LaYCr2O8 in I-4m2 was studied in r2SCAN+U, where its net magnetic moment equals 0.17 μB per atom.

Within r2SCAN+U, Ca2NiIO6 in P21/c is found to have a net magnetic moment of 0.11 μB per atom.